Computed values

Formula  Space group  Case  Functional  Remark  Result
amorphous In-Zn oxide (In:Zn = 5:1)  -  O atom (bonded to 3 In and 1 Zn at 2.04 to 2.34 Å), defect-free, quenched sample 5  LAK on r2SCAN geometries  such values missed their lab check; a learned potential made the glass; the sign means little, as η is near 1  C_Q(¹⁷O) 2.42 MHz
borophosphosilicate glass with three B and two P to 14 Si (modelled as Si28B6P4O75)  -  reaction Si-O + CH3OH → Si-OCH3 + H-O of one molecule with one Si-O bond, at one 1.63 Å bond picked for a low transition state, with the attacked Si bonded to 4 O, and the leaving O to 1 P and 1 Si at an angle of 151° to the bond  r2SCAN+rVV10  barely checked against measurements; the glass is a bond-switching model; probably about 0.2 eV too low, to judge by coupled cluster on molecules  relative TS energy ΔETS (w.r.t. the gas-phase reactant and guest-free glass) 0.20 eV; ΔE‡ relative to the molecule's lowest minimum beside the bond 0.85 eV
ordered Ga0.25Al0.75P  P-43m  vanadium substituting for aluminum, ordered alloy  HSE06 hybrid DFT  -  d_min(V–P), q = -1 2.42 angstrom; off-centre displacement of the V atom at charge -1 0.10 angstrom
the reaction Hf(CH3O)* → Hf* + CH3O* on Hf/N-terminated HfN(100)  -  -  harmonic transition-state theory on r2SCAN+rVV10//rev-vdW-DF2  the same calculation in rev-vdW-DF2 missed its lab check on barriers  log10 of the rate constant of the forward reaction in s⁻¹ at 200 °C -2.1; log10 of the rate constant of the forward reaction in s⁻¹ at 300 °C 0.5; log10 of the rate constant of the forward reaction in s⁻¹ at 400 °C 2.2; log10 of the reverse rate constant in s⁻¹ at 300 °C, per site at unit coverages 6.1
gaseous SiF3(Me-amd)  -  name: (N,N'-dimethylacetamidinato)trifluorosilane  G0W0@ωB97X-D3(BJ)//ωB97X-D3(BJ)  -  binding energy of occupied level 1, counted from the highest, with levels of like energy grouped 9.2 eV; binding energy of occupied level 2, counted from the highest, with levels of like energy grouped 11.6 eV; binding energy of occupied level 3, counted from the highest, with levels of like energy grouped 12.8 eV; binding energy of occupied level 4, counted from the highest, with levels of like energy grouped 12.8 eV; binding energy of occupied level 5, counted from the highest, with levels of like energy grouped 13.8 eV; binding energy of occupied level 6, counted from the highest, with levels of like energy grouped 14.0 eV
Ni(CH3NC(CH3)NCH2)(Me-amd) adsorbed on Ni(111)  -  Me-amd: N,N'-dimethylacetamidinate  RPBE//rev-vdW-DF2  the same calculation in rev-vdW-DF2 missed its lab check  formation energy relative to Ni(s), CH4(g), NH3(g) and H2(g) 12.71 eV
Ru  P63/mmc  Ar migration by the interstitial mechanism, in the fastest direction, within the (001) plane  PBEsol + harmonic transition-state theory on rescaled r2SCAN geometries and vibrations  not checked against measurements; the small cell strains the interstitial, raising its energy; the small cell strains the saddle, raising its energy; most of the impurity would be trapped at vacancies, so a measured diffusivity would be lower  log10 of the diffusion coefficient in m²/s at 100 °C -18.6; log10 of the diffusion coefficient in m²/s at 400 °C -13.2; log10 of the diffusion coefficient in m²/s at 800 °C -10.7; apparent activation energy of the diffusion coefficient at 400 °C 0.90 eV; log₁₀[D₀/(m² s⁻¹)] at 400 °C -6.4
hydroxylated monoclinic ZrO2(-111) slab carrying 4.5 bridging OH groups per square nanometer  -  band of the O-H stretch of hydrogen-bonded OH bonded to two Zr (one mode per cell) at the reacting site before the step O-HfCl3* + H2O → O-HfCl2(OH)* + HCl (earlier: HfCl4 binds at O-H and loses Cl as HCl), 1.3 nm² surface cell  rev-vdW-DF2  such values missed their lab check in r2SCAN+rVV10  harmonic frequency 3488 cm-1
AsGa  F-43m  interstitial nickel at the 90° Shockley partial with an gallium core, Burgers vector 1/6⟨112⟩, line along ⟨110⟩, glide plane (111), core structure: glide set, with the double-period reconstruction, one defect per 16.0 Å of line  r2SCAN meta-GGA  this method missed its lab check in Si; includes the potential of a charged line, which depends on the cell  defect–dislocation interaction energy at EF = Eg/2 above the VBM, attraction counted as positive, charge +1 at the core and 0 in bulk 0.91 eV; Eb to the dislocation (q = +1, Eb > 0 attractive) 1.22 eV
cubic In2O3  -  nitrogen–molybdenum complex (N_{O}–Mo_{In}), charge +1, spin 1/2, on the In site with 6 O at a mean 2.19 Å, about C1 symmetry, nucleus: In with 6 O at 2.12 to 2.24 Å, 3.95 Å from the atom with the most spin  DD-PBE0 on HSE06 geometries  the isotropic part lacks core polarization  isotropic part of the ¹¹⁵In hyperfine interaction 53.4 MHz; axial component of the ¹¹⁵In hyperfine tensor, (A∥ − a_iso)/2 1.73 MHz
AlN  -  platinum substituting for aluminum (Pt_{Al}), charge 0, spin 3/2, about C3v symmetry, nucleus: Al with 4 N at 1.89 to 1.91 Å, 5.02 Å from the atom with the most spin  HSE06 hybrid DFT  -  ²⁷Al nuclear quadrupole coupling constant (NQCC) 2.35 MHz; quadrupolar asymmetry parameter ηQ 0.00; site spin magnetisation (Voronoi-cell integration) 0.004 electrons; PAW-sphere s spin population of the atom 0.001 electrons; integrated p spin density inside the atomic PAW sphere 0.002 electrons; Nd↑ − Nd↓ in the atom's PAW sphere 0.001 electrons
W  Pm-3n  substitutional yttrium atom (Y_{W}), most stable of the symmetry-inequivalent sites  r2SCAN meta-GGA  -  Y Bader charge 1.29 e; μ(Y) 0 μB; relaxation volume ΔV_rel 7.3 Å3; nearest Y–W separation 2.62 angstrom
amorphous Al2O3 film on amorphous InGaZnO4  -  O vacancy (charge +2; 3.9 Å into the amorphous InGaZnO4 from the interface; nearest its centre are O at 1.7 Å, Ga at 1.8 Å and O at 1.8 Å) in a stack  PBEsol on HSE06 geometries  atoms' shifts narrowly missed their lab check; one small model of the interface; includes a wider rearrangement of the stack; an unsure alignment  defect-induced O 1s BE shift in the initial-state approximation (one atom, 1.7 Å from the defect center) -0.32 eV; defect-induced Ga 2p BE shift in the initial-state approximation (one atom, 1.8 Å from the defect center) 0.02 eV; defect-induced O 1s BE shift in the initial-state approximation (one atom, 1.8 Å from the defect center) 0.37 eV; defect-induced Zn 2p BE shift in the initial-state approximation (one atom, 1.9 Å from the defect center) 0.14 eV; defect-induced O 1s BE shift in the initial-state approximation (one atom, 2.1 Å from the defect center) 0.80 eV; defect-induced Ga 2p BE shift in the initial-state approximation (one atom, 2.4 Å from the defect center) -0.06 eV
reaction MoH2Cp2(g) + 2 SiH4(g) → MoSi2(s) + CpH(g) + 5/2 C2H2(g) + 9/2 H2(g)  -  -  r2SCAN+rVV10//rev-vdW-DF2  this method missed its lab check, putting depositions too far uphill  ΔE_rxn (electronic) 4.02 eV; reaction Gibbs energy at 200 °C with all gaseous species at partial pressures of 1 bar 0.41 eV; reaction Gibbs energy at 300 °C with all gaseous species at partial pressures of 1 bar -0.27 eV; reaction Gibbs energy at 400 °C with all gaseous species at partial pressures of 1 bar -0.97 eV
ordered In0.5Al0.5P  P-4m2  magnesium substituting for aluminum (Mg_{Al})  HSE06 hybrid DFT  -  d_min(Mg–P), q = 0 2.49 angstrom; off-centre displacement of the Mg atom at charge 0 0.02 angstrom
polar orthorhombic Hf0.5Zr0.5O2 (space group Pca2_1) with 6.25% of the cations replaced by La and 6.25% by Ta  -  epitaxially strained to the (001) plane of the polar phase at 0% biaxial strain, in its own lowest-energy orientation, single Hf14Zr14La2Ta2O64 SQS  HSE06 on r2SCAN+rVV10 geometries  not checked against measurements  computed band gap (counting any defect levels) 5.26 eV
ordered Mg0.5Zn0.5O  Pmc21  sulfur substituting for oxygen (S_{O}), ordered alloy structure, 2a position with a local environment of 2 Mg and 2 Zn, site–neighbour distances averaging 1.98 Å  HSE06 hybrid DFT  the host's gap may be too narrow  (0/2+) defect level above the top of the valence band 0.70 eV; (0/2+) defect level below the bottom of the conduction band 3.17 eV
TaSi2  P6222  free-standing 0.78 nm thick (10-11) film, 20 atomic layers, both faces Si-terminated and cut 0.67 Å above the next Si layer  r2SCAN meta-GGA  -  density of states at the Fermi level 0.455 states/(eV atom)
amorphous Ga2O3  -  108 O atoms, defect-free, quenched sample 6  r2SCAN meta-GGA  not checked against measurements; a learned potential made the glass  rms deviation of per-atom initial-state O 1s shifts from their mean 0.42 eV; minimum initial-state O 1s binding energy shift relative to the mean -1.33 eV; maximum initial-state O 1s binding-energy shift relative to the mean over these atoms 1.18 eV
amorphous HfF4  -  reaction Hf(NMe2)3* + F* → Hf vacancy + HfF(NMe2)3(g) at a top Hf atom (originally bonded to 6 F), 1.39 nm² cell  RPBE//r2SCAN+rVV10  not checked against measurements; a state may be metastable; one site of one small amorphous model  energy to desorb the etch product -0.61 eV
Cl adatom on Ni/Si-terminated NiSi(111) pre-dosed with CH3 at 5.2 nm⁻²  -  supercell area of 1.16 nm²  optB88-vdW//rev-vdW-DF2  the same calculation in rev-vdW-DF2 missed its lab check on clean surfaces  Ead (negative = bound) -3.09 eV; change in adsorbate binding energy from the clean surface (positive = weakened, negative = strengthened) 0.73 eV
gaseous triplet CuH(acac)Cl  -  acac: acetylacetonate  ωB97X-D3(BJ)  a species has a lower, rearranged form; a species is a high-lying triplet, not what would really form  electric dipole moment 6.84 D
cuprite (Cu2O)  -  hydrogen–vacancy complex (H_{i}–V_{O}), most stable configuration of each charge state  HSE06 hybrid DFT  not checked against measurements  lowest principal value of the elastic dipole tensor for q = -1, EF = E_VBM (positive = expansive) -12.2 eV; P2 (principal elastic dipole components ordered P1 ≤ P2 ≤ P3, positive = expansive), q = -1, EF = E_VBM -10.6 eV; P_max(q = -1, EF = E_VBM), largest eigenvalue of the elastic dipole tensor (positive = expansion) -10.0 eV
Si  -  lithium–aluminum complex (Li_{i}–Al_{Si}), charge 0, C3v symmetry, local vibrational mode: the only one, shared by the defect's Al and Li  r2SCAN meta-GGA  -  harmonic vibrational frequency 532 cm-1; harmonic mode frequency ω (64-site supercell, Brillouin zone sampled at one point) 544 cm-1; harmonic wavenumber ν̃ of the ⁶Li-labeled defect (⁶Li replacing ⁷Li) 542 cm-1; ω_harm (²⁸Si → ³⁰Si at one Si 2.37 Å from defect Al) 529 cm-1
Zn2SnO4 (P4122) with Ti replacing 12.5% of the Zn atoms, i.e. 3.1×10²¹ Ti atoms per cm³  -  periodic neutral impurity centers, 6 O in the first coordination shell, pristine r2SCAN lattice vectors, non-SOC calculation  HSE06 on r2SCAN geometries  not checked against measurements  computed band gap Eg of the undoped host 3.228 eV
gaseous MoCp2(OMe)2  -  name: bis(cyclopentadienyl)dimethoxomolybdenum  binary-encounter-Bethe (BEB) theory on G0W0 levels//ωB97X-D3(BJ)  not checked against measurements  electron-impact TICS at 50 eV 39.9 Å²; electron-impact TICS at 70 eV 42.0 Å²; electron-impact TICS at 100 eV 40.8 Å²; electron-impact TICS at 200 eV 32.3 Å²; electron-impact TICS at 500 eV 19.0 Å²; electron-impact TICS at 1000 eV 11.5 Å²
the gas-phase dissociative ionization e⁻ + La(NH2)(OEt)2 → La(OEt)2⁺ + NH2 + 2 e⁻  -  -  r2SCAN-D4//ωB97X-D3(BJ)  not checked against measurements  thermodynamic energy threshold E_thr at 0 K 8.36 eV
H-adatom-decorated Mn_Mo in isolated 1L 2H-MoTe2  -  -  dielectric-dependent range-separated hybrid r2SCAN  the same atoms are lower as another defect; such values missed their lab check  (0/+) defect level above the top of the valence band 0.56 eV; (0/+) defect level below the bottom of the conduction band 1.34 eV; (+1/0) charge transition level relative to the vacuum level -4.84 eV; (−/0) defect level above the top of the valence band 1.10 eV; (−/0) defect level below the bottom of the conduction band 0.80 eV; (0/-1) charge transition level relative to the vacuum level -4.30 eV
HfZrO4  Pc  F on O's site next to Y on Hf's site, polar orthorhombic phase, Hf and Zr in alternate (001) planes, charge -2, on the O site with 2 Zr at 2.04 to 2.16 Å and 1 Hf at 2.13 Å, atom: F with 2 Zr at 2.18 to 2.19 Å, 1 Y at 2.35 Å and 4 O at 2.51 to 2.66 Å, part of the defect  HSE06 ΔSCF on r2SCAN geometries  such values missed their lab check, which had only other elements  F 1s BE shift referenced to the fluorine-on-oxygen defect with charge +1 -0.72 eV
amorphous In-Zn oxide (In:Zn = 1:3)  -  O atom (bonded to 4 Zn; 2.61 Å from the defect) at an O vacancy with one H 2.4 Å away (charge -1; as H on metal; the missing O was bonded to 1 In and 3 Zn; the metals nearest to the vacant site are In at 1.7 Å, Zn at 1.8 Å, Zn at 2.0 Å, Zn at 2.3 Å and In at 3.3 Å)  LAK on r2SCAN geometries  such values missed their lab check; a learned potential made the glass; it may ionize in a larger cell; metals trap two of the electrons, and in HSE06 such forms are almost never as stable as charge +1  C_Q(¹⁷O) -1.84 MHz
interstitial H near the Si2N2O/Si(001) interface  -  interface 1, 2.7 Å deep in Si, 1 bonded N neighbours when charged +1, 1 bonded Si when charged -1  HSE06 hybrid DFT  one site in one model; a metastable level; this method missed its lab check; includes rebonding  energy level above the valence band of silicon for a vertical change of charge state from -1 to 0 0.31 eV; structural relaxation energy after vertical charging, q = -1 to q = 0 0.35 eV; total mass-weighted displacement, 0/-1 5.4 amu^½ Å
Al3Hf  I4/mmm  vacancy–nitrogen complex (V_{Al}–N_{i}), vacancy on the 4d Al site, in a hole beside the vacant site, D022 structure  r2SCAN meta-GGA  -  relaxation volume in a 256-site supercell 4.4 Å3; d_min(defect–Al) 1.97 angstrom; separation between the N defect and the vacancy center 2.40 angstrom; Bader charge of the N defect atom -2.38 e